Simulation summary

1. GeSi3 (P-4m2), Y on Si's site, an ordered alloy, on the 2g site with 2 Si + 2 Ge neighbours at a mean 2.38 Å: r2SCAN with HSE06 band edges (remark: a charge may not be stable; less sure for a partly filled d or f shell; this method missed its lab check) (+1/0) donor level above the valence band 0.35 eV, donor ionization energy (+1/0) 0.58 eV, acceptor ionization energy (0/-1) 0.38 eV, (0/-1) acceptor level below the conduction band 0.54 eV